First-principles data

With r2SCAN, we obtain for W at the Σ27 (115) symmetric tilt grain boundary (tilt axis [1-10]) in fcc Cu (solute on the Cu site 2.6 Å away from the interface plane, boundary area of 1.00 nm² per solute atom) (remark: this method missed its lab check) a segregation energy relative to a substitutional site in bulk Cu (negative = favorable segregation) of -0.05 eV.